We ran r2SCAN+D3(BJ) on a neutral Ir vacancy (site 3 of 3) in ZnIr4Ca2P3 (#115) (30-atom simulation cell, with respect to the elemental phases) (remark: doubtful: it includes the strain energy of another functional's geometry) and found that its defect formation energy is 0.36 eV.

When a neutral Cu self-interstitial in Cu8CaAs4 (#87) (26-atom simulation cell, with respect to the elemental phases) is calculated with HSE (remark: doubtful: it includes the strain energy of another functional's geometry), the defect formation energy is 0.76 eV.